Simulation summary

Crystal & Symmetry & Case & Theory & Net spin moment of the cell [μB] & Largest spin moment on one atom [μB] & Interaction energy of the pair (negative for attraction) [eV] \\
\hline
Cs4In2SeCl9 & Cm & far pair & PBEsol & 2 & 0.590 & -0.396 \\